First-principles data

crystal  system  method  smallest Ti–O_carboxyl WBI  Ti–O(ligand carboxyl) Wiberg bond order (max.)  lowest Wiberg index between titanium and an aqua ligand  largest Ti–water Wiberg bond order
Ti(C2O4)(H2O)4⁺ (aq)  octahedral, doublet, ligand bound by 2 carboxyl O; ligand, in any protonation state: oxalate  ωB97M-V/SMD//B3LYP-D4 with no outer waters  0.49  0.56  0.35  0.39